At the RPBE//r²SCAN+rVV10 level, the etch step (*Si)3Si(CH3) + HF(g) + HF(g) → (*Si)3SiF + CH4(g) + HF(g) (HF replacing CH3, with a second HF as the proton's relay) on (111)-oriented Si with 100% of its top-layer atoms carrying one CH3 apiece (1.15 nm² cell) (remark: not checked against measurements) shows an E(slab with both reactants co-adsorbed) − E(slab) − ΣE(isolated molecules) of -0.18 eV, an overall reaction energy (isolated reactants to isolated products) of -1.65 eV, a reaction energy ΔE_r (free reactants to adsorbed products, desorption excluded) of -1.66 eV and an energy to remove the two co-adsorbed product molecules to the gas phase of 0.01 eV.